Within PBEsol, the solute In on the (111) surface of Cu in Fm-3m (unreconstructed, with the A step (close-packed, with a square microfacet), on the vicinal (557) surface with terraces 12.4 Å wide, one In per 7.6 Å of step) (remark: not checked against measurements; sensitive to the k-mesh) is found to have an energetic preference for the best step site over the best terrace site (positive for accumulation at steps) of 0.13 eV, a ΔE_step per unit step length (In, terrace → step) of -17 meV/Å, a log₁₀(θ_step/θ_terrace) for the most favorable step and terrace sites in the dilute Boltzmann limit at 25 °C of 2.2, a log₁₀(θ_step/θ_terrace) for the most favorable step and terrace sites in the dilute Boltzmann limit at 200 °C of 1.4 and a log₁₀(θ_step/θ_terrace) for the most favorable step and terrace sites in the dilute Boltzmann limit at 400 °C of 1.0.
Within r2SCAN+rVV10 on rescaled PBEsol geometries, atomic nitrogen adsorbed on the (0001) surface of Ru in P6₃/mmc, no. 194 (unreconstructed, B-type step (close-packed, triangular microfacet) on the vicinal (011̄9) surface, mean terrace width 10.5 Å, alternating A and B steps, one N per 8.1 Å of step edge) (remark: not checked against measurements) is found to have an energetic preference for the best step site over the best terrace site (positive for accumulation at steps) of -0.34 eV, a ΔE_step per unit step length (N, terrace → step) of 41 meV/Å, a log₁₀(θ_step/θ_terrace) for the most favorable step and terrace sites in the dilute Boltzmann limit at 25 °C of -5.7, a log₁₀(θ_step/θ_terrace) for the most favorable step and terrace sites in the dilute Boltzmann limit at 200 °C of -3.6 and a log₁₀(θ_step/θ_terrace) for the most favorable step and terrace sites in the dilute Boltzmann limit at 400 °C of -2.5.